Calculated properties

Task: estimate the r2SCAN result for Ge$_4$PbSi$_3$ (R3m, No. 160) (-2.25% isotropic strain within the (0001) plane).
Answer: lattice parameter a 3.948 Å, lattice constant c 40.62 Å, mass density 5.289 g cm⁻³, mean nearest-neighbour distance 2.424 Å, minimum first-shell distance around Si 2.369 Å and longest Si–neighbour distance in the first coordination sphere 2.414 Å